Computed values

r2SCAN+rVV10 gives melt-quenched amorphous (HfO2)0.746(Al2O3)0.13(MgO)0.124 (remark: a learned potential made the glass) a harmonic heat capacity (100 K) of 0.126 J/(g K), a harmonic heat capacity (150 K) of 0.195 J/(g K), a harmonic heat capacity (200 K) of 0.251 J/(g K), a harmonic heat capacity (250 K) of 0.295 J/(g K), a harmonic heat capacity (300 K) of 0.327 J/(g K) and a harmonic heat capacity (400 K) of 0.369 J/(g K).

r2SCAN+rVV10 predicts that melt-quenched amorphous Al0.63Sc0.23Si0.14O0.628N0.628 (remark: a learned potential made the glass) has a harmonic heat capacity (100 K) of 0.207 J/(g K), a harmonic heat capacity (150 K) of 0.369 J/(g K), a harmonic heat capacity (200 K) of 0.514 J/(g K), a harmonic heat capacity (250 K) of 0.632 J/(g K), a harmonic heat capacity (300 K) of 0.726 J/(g K) and a harmonic heat capacity (400 K) of 0.855 J/(g K).

r2SCAN+rVV10 gives melt-quenched amorphous Se75Si25 (remark: a learned potential made the glass) a harmonic heat capacity (100 K) of 0.225 J/(g K), a harmonic heat capacity (150 K) of 0.275 J/(g K), a harmonic heat capacity (200 K) of 0.307 J/(g K), a harmonic heat capacity (250 K) of 0.327 J/(g K), a harmonic heat capacity (300 K) of 0.340 J/(g K) and a harmonic heat capacity (400 K) of 0.354 J/(g K).

DFT-r2SCAN gives amorphous Co82B12Si6 (remark: a learned potential made the glass) a harmonic heat capacity (100 K) of 0.233 J/(g K), a harmonic heat capacity (150 K) of 0.324 J/(g K), a harmonic heat capacity (200 K) of 0.376 J/(g K), a harmonic heat capacity (250 K) of 0.408 J/(g K), a harmonic heat capacity (300 K) of 0.428 J/(g K) and a harmonic heat capacity (400 K) of 0.451 J/(g K).

r2SCAN+rVV10 gives melt-quenched amorphous (La2O3)0.427(Nb2O5)0.162(HfO2)0.291(Bi2O3)0.12 (remark: a learned potential made the glass) a harmonic heat capacity (100 K) of 0.156 J/(g K), a harmonic heat capacity (150 K) of 0.219 J/(g K), a harmonic heat capacity (200 K) of 0.265 J/(g K), a harmonic heat capacity (250 K) of 0.297 J/(g K), a harmonic heat capacity (300 K) of 0.320 J/(g K) and a harmonic heat capacity (400 K) of 0.347 J/(g K).

DFT-r2SCAN predicts that a-Fe45Co28Ta12B15 (at.%) (remark: a learned potential made the glass) has a harmonic heat capacity (500 K) of 0.365 J/(g K) and a harmonic heat capacity (600 K) of 0.370 J/(g K).

DFT-r2SCAN predicts that a-Fe67Zr20Co13 (at.%) (remark: a learned potential made the glass) has a harmonic heat capacity (100 K) of 0.231 J/(g K), a harmonic heat capacity (150 K) of 0.303 J/(g K), a harmonic heat capacity (200 K) of 0.337 J/(g K), a harmonic heat capacity (250 K) of 0.356 J/(g K), a harmonic heat capacity (300 K) of 0.366 J/(g K) and a harmonic heat capacity (400 K) of 0.378 J/(g K).

r2SCAN+rVV10 predicts that melt-quenched amorphous (ZnO)0.503(SnO2)0.251(In2O3)0.093(WO3)0.153 (remark: a learned potential made the glass) has a harmonic heat capacity (100 K) of 0.182 J/(g K), a harmonic heat capacity (150 K) of 0.259 J/(g K), a harmonic heat capacity (200 K) of 0.317 J/(g K), a harmonic heat capacity (250 K) of 0.359 J/(g K), a harmonic heat capacity (300 K) of 0.391 J/(g K) and a harmonic heat capacity (400 K) of 0.431 J/(g K).